With r2SCAN + transition-state theory, we obtain for hydrogen interstitial in low-density a-InGaZnO4 with a density of 4.75 g cm⁻³ (realization no. 5 of the 168-atom cell) (remark: a learned potential made the glass; the activation energy is too high, to judge by measurements) a log10 of the defect diffusivity in cm²/s, charge +1, 100 °C of -21.6, a log10 of the defect diffusivity in cm²/s, charge +1, 200 °C of -17.3, a log10 of the defect diffusivity in cm²/s, charge +1, 300 °C of -14.4 and a log10 of the defect diffusivity in cm²/s, charge +1, 400 °C of -12.5.